ordered Hf0.25Ti0.75Zn2 (P3m1) by AM05 => density of states within about 0.4 eV of the Fermi energy 0.847 states/eV per atom, spin polarisation near the Fermi level -4.73 %, largest local magnetic moment (spin contribution) 0.932 Bohr magnetons
ZrRuFeSn (P-43m) by r2SCAN+rVV10 => formation energy from the elements -0.36 eV/atom
LaCu7O12 (Im-3), neutral La-on-Cu antisite (4-fold site), 40-atom simulation cell, with respect to the elemental phases by BEEF-vdW (remark: doubtful: it includes the strain energy of another functional's geometry) => formation energy -4.79 eV
CsNaHgTe2 (C2/m), neutral Hg vacancy, 30-atom supercell by HSE06 (remark: doubtful: the cell, or its vacuum, may be too small for this result) => calculated maximum gap around the Fermi energy 1.540 eV, calculated occupied-unoccupied gap 1.540 eV